[r2SCAN meta-GGA] Ta migration along the Σ5 (310)[001] symmetric tilt grain boundary in fcc Rh (remark: this method missed its lab check): migration barrier of the pair of substitutional Ta and a vacancy on Rh sites (along [001]) = 1.13 eV, migration barrier of the pair of substitutional Ta and a vacancy on Rh sites (along [1-30]) = 1.30 eV, migration barrier of the Ta interstitial or interstitialcy (along [001]) = 0.62 eV, migration barrier of the Ta interstitial or interstitialcy (along [1-30]) = 0.76 eV